Simulation summary

Crystal	Symmetry	System	Functional	Remark	Result
HfTaVC2	R3m	-	LDA	doubtful: it includes the strain energy of another functional's geometry	E_f -0.61 eV atom⁻¹
TaWSi2C4	P3m1	-0.8% equibiaxial strain in (0001)	r2SCAN	-	a-axis length 3.143 Å; c-axis lattice parameter 11.04 Å; mass density 8.250 g/cm3; average distance from each atom to its closest neighbor 1.941 Å; distance from tantalum to the closest atom in its first coordination shell 2.045 Å; longest Ta bond length in the first coordination shell 2.160 Å
Ba2SrPbO	P4/mmm	+3.6% biaxial strain in the (001) plane	PET-MAD-S 1.6 (machine-learned potential)	-	volume 32.7 Å³ per atom
TlAu3NI	P3m1	-	PET-OMAD-S (machine-learned potential)	-	second-order elastic constant C44 7.28 GPa